Simulation summary

## interstitial C at the Σ5 (310)[001] symmetric tilt grain boundary in fluorite CoSi2, 1.12 solute atoms per nm²
DFT-PBEsol results
remark: not checked against measurements; a lower structure may exist
minimum E_seg with respect to an equivalent bulk CoSi2 site (negative if bound): -1.03 eV